We ran r2SCAN meta-GGA on tetragonal RbK2ReO4 in I-4, No. 82 (at 10 GPa) and found that its lattice constant a is 6.136 Å, its lattice constant c is 6.724 Å, its density is 5.429 g/cm³, its mean distance to the nearest neighbour is 2.109 Å, its shortest distance from K to its first shell of neighbours is 2.559 Å and its longest distance from K to its first shell of neighbours is 2.576 Å.

We ran r2SCAN meta-GGA on SrYAl4 in F-43m and found that its volume is 21.6 Å³/atom.